Computed values

DFT (PBEsol) gives W2MoSi6 [C2/m] (-4.5% biaxial strain in the (001) plane) a density of states N(E) averaged over approximately EF ± 0.2 eV of 0.115 states/eV per atom.